Simulation summary

Compound & System & Theory & Remark & Defect level (+2/+1) measured from the valence band edge of monoclinic ZrO2 [eV] \\
\hline
an O vacancy near the interface of monoclinic ZrO2(001) on amorphous SiO2 & 3.5 Å into the amorphous SiO2 from interface 2, at a site bonded to 2 Si & TASK & one site in one model; a metastable level in HSE06; a nearby site is lower; a lower state of another sort isn't counted; includes a wider rearrangement of the stack; the same calculation in HSE06 missed its lab check & 2.52 \\